{"formula": "Fm-3m Au(111) on Fm-3m CaO(100)", "xc": "r2SCAN+rVV10", "shortest distance across [Å]": 3.06, "interface dipole [eV]": 1.63}
{"formula": "tetragonal MgF2(100)/cubic Cu3NbS4(110) interface", "xc": "r2SCAN+rVV10", "shortest distance across [Å]": 1.99}